DFT results

Compound & System & Functional & Remark & ΔETS relative to the clean surface (gas-phase reference for both) [eV] \\
\hline
ALD surface step HCOOH* + F* → HCOO* + HF* on Ru(0001) with 11.8 nm⁻² of preadsorbed F & 1.02 nm² of surface per periodic cell & r²SCAN+rVV10//rev-vdW-DF2 & the same calculation in rev-vdW-DF2 missed its lab check on clean surfaces' barriers; only an estimate, as no saddle converged; it binds differently on the clean surface & 1.63 \\